First-principles data

| formula | case | theory | largest fluorine–selenium–oxygen bond angle [°] |
|---|---|---|---|
| gaseous SeOF4 | name: tetrafluorooxoselenium | ωB97X-D3(BJ) | 124 |